Simulation summary

Within LAK on r2SCAN geometries, a Zn atom (bonded to 4 O; 2.72 Å from the defect) at an O vacancy holding one H (charge -1; as H on metal; the missing O was bonded to 1 In, 1 Ga and 1 Zn; nearest metals Ga at 1.8 Å, Zn at 2.1 Å, In at 2.6 Å, Zn at 2.7 Å and Zn at 3.3 Å) in a-InGaZnO₄ (remark: such values missed their lab check; a learned potential made the glass; it may ionize in a larger cell; metals trap two of the electrons, and in HSE06 such forms are almost never as stable as charge +1; includes a lasting rearrangement of the glass; the sign means little, as η is near 1) is found to have a ⁶⁷Zn NMR quadrupolar coupling parameter C_Q of -19.2 MHz.